Simulation summary

Formula; Space group; Case; Theory; Remark; Result
beta-Si3N4; P63/m; Hf on Si's site next to P on Si's site, charge 0, spin 1/2, about C1 symmetry, nucleus: Hf with 5 N at 1.99 to 2.71 Å, part of the defect and with the most spin; DD-PBE0 on HSE06 geometries; this charge is never the stable one; ∫(ρ↑ − ρ↓) dV over the atom's Voronoi cell 0.374 electrons
α-cristobalite SiO2(101) with 4.9 single silanols per nm²; -; "C atom (in a molecule with no bond to the surface; bonded to 2 C and 2 Co) of intact adsorbed dicobalt hexacarbonyl tert-butylacetylene, coverage 0.61 per nm²"; PBEsol ΔSCF on r²SCAN+rVV10 geometries; not checked against measurements; core-level C 1s binding-energy shift (relative to C bonded to 2 C and 2 Co in gaseous CCTBA) -0.42 eV
TiSi2O6 with an amorphous structure; -; reaction Ti-O + NH3 → Ti-NH2 + H-O of one molecule with one Ti-O bond, for a single site chosen for its low-energy transition state, bond length 1.82 Å, the Ti under attack bound to 6 O and the departing O to 1 Si and 1 Ti at 140° to that bond; r²SCAN+rVV10; a learned potential made the glass; "calculated Eg (Γ point, unreacted cell without the molecule) 3.71 eV; calculated Γ–Γ gap of the periodic cell at the reactant-complex geometry 3.56 eV"
glassy Ga2O3; -; "Ga atom (neighbours O at 1.82, 1.82, 1.85, 2.10 and 2.19 Å; nearest metal Ga at 2.94 Å; 2.52 Å from the defect) at interstitial H (charge +1; as a hydroxyl; nearest metals Ga at 2.5 Å, Ga at 2.5 Å, Ga at 2.6 Å, Ga at 2.8 Å and Ga at 2.8 Å)"; DFT (r2SCAN); "not checked against measurements; a learned potential made the glass; without the cell's charged background, about 0.2 eV higher per unit of positive charge; with the core hole its sign may differ"; "initial-state gallium 1s core-electron binding energy minus its mean value in the film without defects 0.09 eV; Ga 1s binding energy shift in the initial-state approximation, relative to the same atom without the defect 0.24 eV"